Simulation summary

When Y4Ag2InGa in R-3m is calculated with PET-OMAD-S (machine-learned potential), the lowest q = 0 optical phonon frequency ν_opt (minus sign if imaginary) is 52.03 cm^-1.